| formula | symmetry | case | theory | remark | result |
|---|---|---|---|---|---|
| (11-20)-oriented InGa3N2As2 surface | P3m1 | thickness t = 3.6 Å | HSE06 | - | IP 5.87 eV |
| Ta3Nb2N5 | P-6m2 | neutral nitrogen vacancy (next to 6 Nb), 40-atom supercell, elemental reference states | HSE06 | doubtful: it includes the strain energy of another functional's geometry | formation energy 4.90 eV |
| VWB4 | Pmmm | - | SCAN | - | density of states within about 0.4 eV of the Fermi energy 0.435 states/eV per atom |
| rhombohedral barium titanate | - | ruthenium substitutional on titanium, 1/9 substitution | r²SCAN | - | total magnetic moment per cell 2 μ_B; largest atomic spin magnetic moment 1.228 μ_B |